Computed values

Task: estimate the DFT (r2SCAN) result for hydrogen at the oxygen position in α-Al2O3 (q = -2, S = 1/2, H displaced into an interstitial-vacancy-like configuration).
Answer: interatomic distance between H and the closest of the aluminum atoms neighboring it or its unrelaxed position 1.63 Å, longitudinal spring constant between hydrogen and its nearest aluminum atom among the neighbors of its relaxed and initial positions 8.0 eV/Å², 2nd shortest H–Al distance, counting neighbors of H and of its unrelaxed position 1.70 Å, longitudinal force constant between H and the 2nd nearest of the Al atoms neighboring it or its starting site 4.5 eV/Å², interatomic distance between H and the closest of the oxygen atoms neighboring it or its unrelaxed position 2.11 Å and longitudinal spring constant between hydrogen and its nearest oxygen atom among the neighbors of its relaxed and initial positions 4.0 eV/Å²